Computed values

We ran GGA-PBEsol on Cu2Co2PtNi (space group No. 123) (under biaxial strain of +0.5% in the (001) plane) (remark: without LO-TO splitting) and found that its highest Γ-point phonon frequency is 280 cm-1.

We ran evGW0@r2SCAN on CaAg2GeS4 (space group I222) (+1.5% uniaxial strain along [100], other dimensions held) and found that its calculated direct band gap is 2.284 eV.

We ran r²SCAN on Zn5Cu4 (space group No. 139) (using the Au5Cu4 cell parameters) and found that its average nearest-neighbor distance ⟨d_NN⟩ is 2.671 Å and its mean Zn-site bond distance (CN = 12) is 2.791 Å.

When YSc2In3Se6 (space group No. 12) is calculated with SevenNet-0 (machine-learned potential), the lowest ω_opt(Γ) (< 0 if imaginary) is 29.83 cm-1.